Simulation summary

- tetragonal MgS (magnesium sulphide) (P42/mnm, #136), (100) face, 10.2 Å thick film: HSE12 (remark: doubtful: it includes the strain energy of another functional's geometry) surface energy per unit area 0.44 J/m^2